r2SCAN predicts that an O atom (bonded to 2 In and 2 Ga; to 1 In and 2 Ga without the defect; 3.95 Å from the defect) at interstitial H (charge +1; as a hydroxyl; nearest metals Ga at 2.3 Å, Zn at 2.5 Å, Zn at 2.9 Å, In at 3.0 Å and In at 3.1 Å) in In-Ga-Zn oxide (amorphous, 2:2:1 metal atomic ratio) (remark: such values missed their lab check; a learned potential made the glass) has a ¹⁷O quadrupolar coupling constant C_Q of -2.29 MHz and a quadrupolar asymmetry parameter η$_Q$ of 0.40.
HSE06 on r²SCAN geometries predicts that an O atom (bonded to 2 In and 2 Zn; 2.63 Å from the defect) at an O vacancy (charge 0; the missing O was bonded to 2 Ga and 1 Zn; nearest metals Ga at 1.4 Å, Ga at 1.4 Å, Zn at 2.1 Å, In at 3.1 Å and Zn at 3.2 Å) in amorphous In-Ga-Zn oxide (In:Ga:Zn = 1:1:2) (remark: such values missed their lab check; a learned potential made the glass) has a ¹⁷O quadrupolar coupling constant C_Q of 2.07 MHz.